According to DFT (r2SCAN), Ca2Ag2SiO5 in Ama2 has a formation energy of -2.3 eV atom⁻¹.
According to DFT (r2SCAN), Ni4Mo11N16 in P3m1 has a formation energy of -0.4 eV atom⁻¹.
According to r2SCAN+rVV10, YCu5S4 in P-3m1 has a formation energy of -0.7 eV atom⁻¹.
According to DFT (r2SCAN), LiMnSe2 in Fd-3m has a formation energy of -1.0 eV atom⁻¹.